{"compound": "CaV2O6·4H2O", "space_group": "P-1", "system": "(001) surface, ending in H over H and O, from the bulk band edges", "method": "HSE06", "electron affinity [eV]": 4.88}
{"compound": "BiTeO₄", "space_group": "C2, No. 5", "system": "F_O center, on the 4c site with fractional coordinates (0.1, 0.3, 0.36)", "method": "HSE06", "(+/-) thermodynamic transition level above the valence band edge [eV]": 2.42, "(+/-) thermodynamic transition level below the conduction band edge [eV]": 1.33}